{"compound": "AlCl3* dissociation into AlCl2* and Cl* on Al-terminated Al3Ta(110) with 5.7 preadsorbed I atoms per nm²", "system": "surface cell area 1.4 nm²", "method": "rev-vdW-DF2", "remark": "this method missed its lab check on clean surfaces' barriers; it binds differently on the clean surface", "difference in gas-referenced transition-state energy between the covered and clean surfaces (covered − clean) [eV]": 1.24}
{"compound": "monoclinic ZrO2", "space_group": "P21/c", "system": "Ge on Zr's site next to La on Zr's site, charge 0, spin 1/2, about C1 symmetry, nucleus: Zr with 7 O at 2.02 to 2.37 Å, 2.13 Å from the atom with the most spin", "method": "DD-PBE0 on HSE06 geometries", "remark": "a lower, rearranged state exists; the isotropic part is numerically unsure by about 3 MHz; the isotropic part lacks core polarization", "isotropic component of the ⁹¹Zr hyperfine tensor [MHz]": 12.5}
{"compound": "5-atom indium nucleus on the clean distorted cubic TaN(100) surface", "system": "lowest-energy geometry found, no chemical reaction with the support", "method": "DFT-PBEsol", "remark": "the same calculation in r2SCAN+rVV10 missed its lab check; a soft, vacancy-free slab, unlike the real crystal", "Eb/n relative to isolated adatoms (positive = attractive) [eV]": 0.30, "binding energy of one atom to the rest of the adsorbed cluster, relative to an isolated adatom (positive if bound) [eV]": 0.31, "Eb = (E_slab + n E_atom − E_cluster/slab)/n [eV]": 2.73, "fragmentation energy, N → 3 + 2 atoms, both fragments adsorbed [eV]": 0.26}
{"compound": "Ru (ruthenium)", "space_group": "P6_3/mmc", "system": "complex of two copper atoms replacing two ruthenium atoms, supercell of 96 sites, pair distance 3.78 Å, ideal sites 3.79 Å apart, 4 shared host neighbours", "method": "DFT-r2SCAN", "change in relaxation volume upon pair formation [Å3]": -0.1, "largest displacement among the host lattice atoms [Å]": 0.02, "Cu Bader charge [e]": 0.05, "minimum Cu-Ru distance [Å]": 2.64, "Cu off-site displacement [Å]": 0.00}
{"compound": "amorphous phase of TiO2", "system": "one N2 molecule", "method": "r2SCAN on r2SCAN+rVV10 geometries", "remark": "not checked against measurements; a learned potential made the glass", "insertion energy at the most favorable site (from the gas phase, negative when bound, median across 5 cells) [eV]": 1.43}
{"compound": "transition state no. 3 for aqueous Si-Ge bond cleavage of the SiGe cluster model SiH3-GeH3 by HF2⁻ together with a NH4⁺ ion", "system": "3 further explicit waters, etchant at 1 mol/L, its parts already together, associative path; at this point: H transfer", "method": "B3LYP-D4/C-PCM", "d(Si–Ge) for the bond to the leaving group [Å]": 3.691, "unsigned wavenumber of the imaginary mode [cm-1]": 1053}
{"compound": "In3AlAs4", "space_group": "P-43m", "system": "Bi-for-In substitution (BiIn), ordered alloy", "method": "r2SCAN+rVV10", "bismuth Bader net charge at a total defect charge of +2 [e]": 0.63, "bismuth Bader net charge at a total defect charge of +1 [e]": 0.67, "bismuth Bader net charge at a total defect charge of 0 [e]": 0.72}
{"compound": "uncovered monoclinic HfO2 (-111)", "system": "etch step SF6(g) → 3 F (each on 1 Hf) + SF3 (near the surface, with no covalent bond to it), where the SF3 is held as a cation (SF6 breaking its S-F bond), 1.31 nm² surface cell", "method": "rev-vdW-DF2//r2SCAN+rVV10", "remark": "not checked against measurements", "net energy change ΔE from infinitely separated reactants to the lowest-energy product structure found for the same dissociation (whether or not bonded as in the equation) [eV]": -1.79}
{"compound": "complex of GeCl3CH3 with Ga(CH3)2Cl formed when GeCl4 and Ga(CH3)3 exchange ligands in the gas phase", "system": "calculated as a singlet", "method": "ωB97X-D3(BJ)", "d(Ga–Cl) for the bond formed by the reaction [Å]": 2.20, "Mayer bond order (MBO) of the Ga–Cl bond created during the reaction": 0.92}
{"compound": "the reaction AlH2(CH3)* → AlH(CH3)* + H* on Al/Cu-terminated θ-CuAl2(101)", "method": "rev-vdW-DF2", "remark": "this method missed its lab check", "activation energy (Ea) relative to the adsorbed reactant state [eV]": 0.19, "transition-state energy referenced to the vapour-phase reactant [eV]": -1.44}
{"compound": "clean GaN(10-10)", "system": "C atom (in C6H16NSi; bonded to 3 H and C; C-C 1.53 Å) of reacted SiH3(NiPr2) (split into C6H16NSi (on Ga and N) and H (on Ga)), θ = 1.01 nm⁻²", "method": "PBEsol ΔSCF on r2SCAN+rVV10 geometries", "remark": "not checked against measurements; other products may be lower", "C 1s binding energy shift relative to C bonded to 3 H and C in gas-phase SiH3(NiPr2) [eV]": -0.57}
{"compound": "gaseous SiF3(iPr-amd)", "system": "name: (N,N'-diisopropylacetamidinato)trifluorosilane", "method": "binary-encounter-Bethe (BEB) theory on Hartree-Fock orbitals with an ωB97M-V threshold", "remark": "not checked against measurements", "electron-impact TICS at 10 eV [Å²]": 0.212, "electron-impact TICS at 12 eV [Å²]": 0.508, "electron-impact TICS at 15 eV [Å²]": 1.62, "electron-impact TICS at 20 eV [Å²]": 6.39, "electron-impact TICS at 30 eV [Å²]": 15.3, "electron-impact TICS at 50 eV [Å²]": 24.0}
{"compound": "clean Si(001)-2×1", "system": "reaction GeH3Cl(g) → GeH3* + Cl* (dissociative adsorption; the two halves go to facing atoms of two dimer rows) at whichever two nearby dimer atoms give the lowest path (bare Si and bare Si), 2.36 nm² cell", "method": "transition-state theory on rev-vdW-DF2//r2SCAN+rVV10", "remark": "r2SCAN+rVV10 missed its lab check on barriers; a state with two lone dangling bonds may have a lower, spin-polarized form; the saddle may be that of another motion", "log10 k (s⁻¹) for barrier crossing from the adsorbed state, 400 °C": 11.2, "log10 k (s⁻¹) for barrier crossing from the adsorbed state, 600 °C": 11.3, "log10 k (s⁻¹) for barrier crossing from the adsorbed state, 800 °C": 11.5}
{"compound": "(101)-oriented alpha-cristobalite SiO2 with 4.9 Q3 Si-OH surface sites per nm²", "system": "band of the Mo-Cl stretch of Cl bonded to Mo (mixed with the skeletal bend at Mo bonded to three Cl and two O; one mode per cell) at the reacting site before the step O-MoOCl3* + H2S → O-MoOCl2(SH)* + HCl (earlier: MoOCl4 binds at O-H and loses Cl as HCl), cell area 1.6 nm²", "method": "DFT-PBEsol", "average length of the stretching bonds [Å]": 2.313}
{"compound": "bare (10-10)-oriented β-Si3N4 surface", "system": "B atom (bonded to 3 Cl, and to N of the surface) of intact adsorbed BCl3, θ = 0.76 nm⁻²", "method": "r2SCAN ΔSCF on r2SCAN+rVV10 geometries", "remark": "its lab check passed, but had no case like this; at best metastable, as a reacted form is lower; a bond of the surface opens; less sure, as electrons probably drifted into a level that the hole pulls down", "B 1s binding energy (referenced to the vacuum level of the adsorbate-free surface, calibrated to one measured line) [eV]": 200.20}
{"compound": "combined attack of HF and H3O⁺ on a GaCl2(H2O)-OGa(OH)2(H2O) cluster representing Ga2O3 with Ga–O bond rupture in aqueous medium", "system": "3 additional explicit water molecules, 1 M preassociated etchant, incoming ligand binds to the metal first", "method": "r2SCAN-D4/SMD//B3LYP-D4", "remark": "this method missed its lab check; rough, as its top isn't a saddle; the metal has fewer neighbors than in many solids, so may react far more easily than its film; the metal may hold too few waters; ωB97M-V's barriers on metals are below measured ones; forms with a further bridge, which can be much lower, were left out", "effective activation Gibbs energy at 25 °C (maximum rise above the lowest preceding minimum, reactants included) [kJ mol⁻¹]": 23.2, "log10 of the Eyring rate constant per bond (s⁻¹) at 25 °C and 1 M preassociated etchant": 8.7}
{"compound": "BN", "space_group": "F-43m", "system": "Mg on B's site next to a vacancy of N, charge 0", "method": "DFT-r2SCAN", "remark": "such values missed their lab check", "initial-state N 1s core-level binding-energy shift relative to the perfect crystal, averaged over 3 atoms 2.3 Å from the defect center [eV]": -1.72, "initial-state N 1s core-level binding-energy shift relative to the perfect crystal, averaged over 6 atoms 2.6 Å from the defect center [eV]": 0.41, "initial-state N 1s core-level binding-energy shift relative to the perfect crystal, averaged over 2 atoms 3.0 Å from the defect center [eV]": 0.42, "ΔEB(N 1s) w.r.t. perfect bulk (initial-state approx., 1 atom, 3.1 Å from defect center) [eV]": 0.42}
{"compound": "W replacing Ni at the coincidence interface of NiAl(110) with O-terminated α-quartz SiO2(0001)", "system": "1 solute per 1.74 nm², 15:8 surface unit cell match, twist angle 30°, SiO2 strain 2.9% and 0.8%", "method": "DFT-r2SCAN", "remark": "not checked against measurements; an idealized interface, with no sites tried inside the SiO2; the partner has distorted; the conductor would break within itself first; the fracture surfaces are metastable; the bare oxygen-rich face may have a lower form", "ΔEFS of a substitutional solute, bulk NiAl site to NiAl fracture surface (negative if bound) [eV]": -1.24}
{"compound": "amorphous In-Zn oxide (In:Zn = 2:1)", "system": "defect-free", "method": "r2SCAN ΔSCF", "remark": "such values missed their lab check; a learned potential made the glass", "sample-minus-crystalline ZnO shift in the mean O 1s − Zn 2p binding-energy difference, max over 8 quenched samples [eV]": -0.42, "1σ spread of the change in the mean binding energy difference (O 1s − Zn 2p) across 8 quenched samples [eV]": 0.07}
{"compound": "gallium zinc oxide (amorphous, 5 Ga per 1 Zn)", "system": "O atom (bonded to 3 Ga; 3.04 Å from the defect) at interstitial H (charge -1; as a hydroxyl; nearest metals Zn at 2.5 Å, Ga at 2.5 Å, Ga at 2.5 Å, Ga at 2.6 Å and Ga at 2.8 Å)", "method": "HSE06 on r2SCAN geometries", "remark": "such values missed their lab check; a learned potential made the glass; metals trap two of the electrons; includes a lasting rearrangement of the glass", "¹⁷O quadrupole coupling constant (C_Q) [MHz]": 4.95}
{"compound": "W", "space_group": "Im-3m", "system": "randomly placed In atoms on W sites, 12.0 per 100 lattice sites, atoms at rest, averaged over directions", "method": "PBEsol + Kubo-Greenwood", "remark": "spin-orbit coupling, which is left out, would probably raise it", "electrical resistivity in the T → 0 limit [uOhm cm]": 141, "concentration-normalised residual resistivity of the defects [μΩ cm per % of sites]": 12}
{"compound": "the aqueous oxidation of the Si-H bond of Si(OH)3-H by H2O2 with NH3", "system": "3 further explicit waters, etchant at 1 mol/L, its parts already together, multistep oxidation", "method": "r2SCAN-D4/SMD//B3LYP-D4", "remark": "this method missed its lab check", "Gibbs free energy of association of the separated reactants into the reactant complex at 25 °C [kJ mol⁻¹]": 0.5, "ΔG_TS1 relative to the sum of the isolated reactants (Si–O bond making, T = 25 °C) [kJ mol⁻¹]": 39.8, "ΔGIM relative to the sum of the isolated reactants (adduct intermediate, T = 25 °C) [kJ mol⁻¹]": 23.4, "ΔG(25 °C) for separated reactants → TS2 (Si–H and O–O cleavage with H–O formation and H transfer) [kJ mol⁻¹]": 32.0, "free energy of the product complex with respect to the isolated reactants at 25 °C [kJ mol⁻¹]": -429.0}
{"compound": "alpha-Al2O3", "space_group": "R-3c", "system": "F on O's site next to a vacancy of O, net spin 1 μB at charge 0 and 0 μB at charge -1", "method": "HISS + one-dimensional multiphonon theory with HSE06 coupling", "remark": "such values missed their lab check badly, and real capture can be far faster", "electron capture cross section by direct multiphonon emission at 300 K for the defect in charge state 0 [cm²]": 1.7e-15}
{"compound": "Se on S's site in free-standing monolayer GeS (puckered)", "method": "rev-vdW-DF2", "remark": "an unsure charge correction; such values missed their lab check", "trap level Et − Ev (0/-2) [eV]": 2.25, "trap depth Ec − Et (0/-2) [eV]": -0.59, "position of the 0/-2 defect transition level relative to E_vac [eV]": -2.91}